[optB88-vdW//r²SCAN+rVV10] bare (0001) face of ruthenium, reaction MoCl5 → MoCl4* + Cl* at a full inhibitor layer of butylphosphonic acid (bound by BuPO3H2 → PC4H10O3* + ½ H2; 5.7 per nm²), less one molecule per cell,, 1.57 nm² cell (remark: not checked against measurements; includes a rearrangement of the surface; its electronic state is in doubt; other bonds change too; the inhibitors move aside, over an unknown barrier; the reference layer relaxed to a lower form): reaction energy (from the separated reactants to the adsorbed products) = -2.82 eV